Computed values

1. Si5C in P2/m, -0.75% biaxial strain in the (001) plane: DFT-r2SCAN electronic density of states near the Fermi level (within about 0.4 eV) 0.084 states/eV per atom
2. PtCo2W in No. 119, spins ferromagnetic: LDA (VWN) total magnetic moment per atom 0.29 μB per atom